Computed values

amorphous InGaZnO4 of low density (4.75 g/cm³), O atom (of a hydroxyl; neighbours In at 2.18 Å (which has 5 O), In at 2.26 Å (5 O), In at 2.28 Å (5 O); H at 0.999 Å; 1.0 Å from the defect) at interstitial H (charge +1; as a hydroxyl; nearest metals In at 2.5 Å, In at 2.5 Å, Zn at 2.6 Å, In at 2.7 Å and In at 2.7 Å) by r2SCAN ΔSCF (remark: a learned potential made the glass; without the cell's charged background, about 0.2 eV higher per unit of positive charge) => XPS chemical shift ΔEb of the O 1s level relative to its mean in the defect-free film 1.70 eV